First-principles data

[PBEsol on rescaled r2SCAN geometries] additional H atom in a-Ti42C17N41, in one cell, at the highest saddle of the easiest endless path, with nearby atoms C 1.11, Ti 1.81, C 1.85 Å away, without zero-point energy (remark: not checked against measurements; for H in metallic glasses such barriers are mostly above the measured ones; a learned potential made the glass): energy barrier to permeation per permeating atom measured from gas-phase H2 = 0.80 eV, diffusion activation energy = 1.56 eV
[optB88-vdW//rev-vdW-DF2] Al-terminated NiAl(100) slab carrying adsorbed Ni(CH3C(CH2)CH3) (remark: the same calculation in rev-vdW-DF2 missed its lab check): formation energy (reference species: Ni(s), CH4(g), H2(g)) = 1.43 eV
[PBEsol] antipolar o-HfO2 (Pbca) with 18.8% Ho cation substitution compensated by 4.69% vacancies on the O sublattice, fully relaxed, single Hf26Ho6O61 SQS (remark: not checked against measurements; a more distorted form of the stress-free antipolar phase is lower; 4f levels left out): calculated bandgap (counting any defect levels) = 4.0 eV
[ωB97M-V/SMD//B3LYP-D4] aqueous-phase reaction SiF3-Si(SiH3)(GeH3)2 + HF2⁻ (Si–Si cleavage, SiGe cluster model), 3 additional explicit H₂O, etchant at 1 mol L⁻¹, associative reaction path (remark: this method missed its lab check; the change with temperature is unreliable; a lower path may exist): ΔG‡ at 80 °C (maximum rise in G from the reactants or any prior minimum) = 33.2 kJ mol⁻¹, lg(k/s⁻¹) per bond from Eyring theory at 80 °C and c(etchant) = 1 mol/L = 8.0
[r2SCAN] amorphous oxide with a metal composition of In:Ga:Zn = 1:3:6, O atom (bonded to 1 In, 1 Ga and 2 Zn; 3.92 Å from the defect) at interstitial H (charge +1; as a hydroxyl; nearest metals Zn at 2.3 Å, Zn at 2.4 Å, Zn at 2.5 Å, Zn at 2.6 Å and In at 2.8 Å) (remark: such values missed their lab check; a learned potential made the glass; includes a lasting rearrangement of the glass): NQCC C_Q for ¹⁷O = -2.46 MHz, quadrupole asymmetry parameter η = 0.60
[r2SCAN+rVV10] H-terminated Si(100)-(2×1) with one H per dimer atom, reaction Si-H* + BCl3 → Si-Cl* + BHCl2 (ligand's swap with surface hydrogen), 1.18 nm² supercell (remark: so low a frequency is only rough): transition-state ν_imag (lower bound) = 151 cm^-1
[HSE06 on r2SCAN geometries] amorphous In-Ga oxide (In:Ga = 1:5), In atom (bonded to 6 O; to 5 O without the defect; 3.19 Å from the defect) at interstitial H (charge -1; as a hydroxyl; nearest metals Ga at 2.4 Å, Ga at 2.7 Å, In at 2.7 Å, Ga at 2.8 Å and In at 3.2 Å) (remark: such values missed their lab check, which had only other elements; a learned potential made the glass; it may ionize in a larger cell; metals trap two of the electrons, and in HSE06 such forms are almost never as stable as charge +1): C_Q(¹¹⁵In) = 272 MHz
[r2SCAN+rVV10] bare GaAs(110), Si atom (in H2ISi; bonded to 2 H and I, and to As of the surface) of reacted SiH2I2 (split into H2ISi (on As) and I (on Ga)), coverage 0.74 per nm² (remark: other products may be lower): d_min(Si–H) = 1.48 Å, longest Si-H bond distance = 1.49 Å, d_Si-I = 2.49 Å, adsorbate–substrate bond distance d(Si–As) = 2.33 Å, vertical offset Δz from the highest non-H atom of the pre-adsorption surface = 1.4 Å